| Compound | Case | Functional | Remark | Result |
|---|---|---|---|---|
| a-InGaZnO4 (6.9 OH/nm²) | band of the rock of CH3 bonded to C (mixed with the C-C stretch of CH3 bonded to C; the lower in wavenumber of 2 such; one mode per cell) at the reacting site before the step O-H* + O-SiH2(NEt2)* → (O)2SiH2* + HNEt2 (earlier: SiH2(NEt2)2 binds at O-H and loses NEt2 as HNEt2), simulation cell of 1.2 nm² | DFT (PBEsol) | not checked against measurements; one small patch, and a learned potential made the glass | infrared intensity (per cell, field normal to the surface) 0.5 km/mol |
| clean Mo(110) | band of the rock of CH3 bonded to C (mixed with the symmetric N-C stretch of CH bonded to two C and N; the 5th highest in wavenumber of 8 such; one mode per cell) at the reacting site after the step SiH3(NiPr2) → SiH3* + NiPr2*, simulation cell of 1.1 nm² | rev-vdW-DF2 | not checked against measurements; the product may have lower forms | infrared intensity (per cell, field normal to the surface) 1.7 km/mol |
| low-cristobalite SiO2(101) (single-silanol coverage: 4.9 nm⁻²) | band of the bend of OH bonded to Si (mixed with the Si-O stretch of OH bonded to Si; motion of the slab's own bonds; the lower in wavenumber of 2 such; 4 modes per cell) at the reacting site before the step O-MoOCl3* + H2O → O-MoOCl2(OH)* + HCl (earlier: MoOCl4 binds at O-H and loses Cl as HCl), simulation cell of 1.6 nm² | DFT (PBEsol) | not checked against measurements; rough, from few k-points | infrared intensity (per cell, summed over both in-plane directions) 490 km/mol |
| β-Si3N4(0001) with NH2 and NH coverages of 6.0 and 6.0 nm⁻² | band of the wag of NH2 bonded to Hf and Si (mixed with the twist of NH2 bonded to Hf and Si; the higher in wavenumber of 2 such; one mode per cell) at the reacting site before the step N-HfCl2(NH2)* + NH3 → N-HfCl(NH2)2* + HCl (earlier: HfCl4 binds at N-H and loses Cl as HCl, then NH3 replaces the grafted group's Cl with NH2, releasing HCl), simulation cell of 1.5 nm² | DFT (PBEsol) | not checked against measurements; rough, from few k-points | infrared intensity (per cell, summed over both in-plane directions) 270 km/mol |
| otherwise hydrogen-saturated 2×1 silicon (001) surface | band of the bend of SiH bonded to three Si (the higher in wavenumber of 2 such; one mode per cell) at the reacting site after the step BH3(g) → BH2* + H* (at neighbouring atoms of two dimers in one row (bare Si and bare Si)), simulation cell of 2.4 nm² | r²SCAN+rVV10 | not checked against measurements; the product may have lower forms | infrared intensity (per cell, field normal to the surface) 0.1 km/mol |
| (NH2 + H)/AlN(10-10) at full coverage (one NH2 atop each surface Al, one H atop each surface N) | band of the N-H stretch of hydrogen-bonded NH bonded to three Al (one mode per cell) at the reacting site after the step N-H* + N-Hf(NH2)3* → (N)2Hf(NH2)2* + NH3 (earlier: HfCl4 binds at N-H and loses Cl as HCl, then NH3 replaces the grafted group's Cl with NH2, releasing HCl (three times)), simulation cell of 0.9 nm² | DFT (PBEsol) | not checked against measurements; the product may have lower forms; rough, from few k-points | infrared intensity (per cell, summed over both in-plane directions) 650 km/mol |
| clean Rh(111) | band of the antisymmetric Rh-C stretch of C bonded to O and three Rh (mixed with the skeletal bend at C bonded to O and three Rh; one mode per cell) at the reacting site after the step Ni(CO)4 → Ni(CO)3* + CO*, simulation cell of 1.0 nm² | DFT (PBEsol) | not checked against measurements; the product may have lower forms | infrared intensity (per cell, field normal to the surface) 0.0 km/mol |
| clean alpha-Al2O3 (0001) | band of the Al-F stretch of F bonded to Al (one mode per cell) at the reacting site after the step MoF6 → MoF5* + F*, simulation cell of 1.4 nm² | DFT (PBEsol) | not checked against measurements; the product may have lower forms; rough, from few k-points | infrared intensity (per cell, summed over both in-plane directions) 33 km/mol |
| bare Ru(0001) | band of the C-C stretch of CH3 bonded to C (2 modes per cell) at the reacting site before the step ZnEt* → Zn* + Et* (earlier: ZnEt2 dissociates at its bond to Et), 1.0 nm² cell | rev-vdW-DF2 | not checked against measurements | infrared intensity (per cell, field normal to the surface) 2.9 km/mol |
| amorphous HfO2 with 6.7 OH per nm² | band of the bend of OH bonded to two Hf (mixed with the antisymmetric Hf-O stretch of OH bonded to two Hf; the 3rd highest in wavenumber of 4 such; one mode per cell) at the reacting site after the step O-H* + HfCl4 → O-HfCl3* + HCl, 1.2 nm² cell | rev-vdW-DF2 | not checked against measurements; one small patch, and a learned potential made the glass; the product may have lower forms | infrared intensity (per cell, field normal to the surface) 7.7 km/mol |
| clean Al(111) | band of the skeletal bend at C bonded to three C and Ru (mixed with the rock of CH3 bonded to C; the higher in wavenumber of 2 such; one mode per cell) at the reacting site after the step Ru(dmbd)(CO)3 → Ru(dmbd)(CO)2* + CO* (dmbd = 2,3-dimethylbutadiene), simulation cell of 1.1 nm² | r²SCAN+rVV10 | not checked against measurements; the product may have lower forms | infrared intensity (per cell, field normal to the surface) 0.0 km/mol |
| hydroxyl-terminated hexagonal La2O3(0001) with a surface OH density of 10.0 nm⁻² | band of the Mo-O stretch of O bonded to three La and Mo (mixed with the symmetric La-O stretch of O bonded to three La and Mo; one mode per cell) at the reacting site after the step O-H* + MoO2Cl2 → O-MoO2Cl* + HCl, simulation cell of 1.2 nm² | DFT (PBEsol) | not checked against measurements; one of several forms of this termination; the product may have lower forms; rough, from few k-points | infrared intensity (per cell, summed over both in-plane directions) 150 km/mol |